Calculated properties

At the HSE06 on r²SCAN geometries level, a Ga atom (bonded to 5 O; 3.86 Å from the defect) at an O vacancy holding one H (charge +1; as H on metal; the missing O was bonded to 1 In, 1 Ga and 1 Zn; nearest metals In at 1.9 Å, Ga at 2.3 Å, Zn at 2.4 Å, In at 2.8 Å and In at 3.4 Å) in amorphous InGaZnO4 (remark: such values missed their lab check; a learned potential made the glass) shows a C_Q (e²qQ/h) of ⁷¹Ga of -21.6 MHz.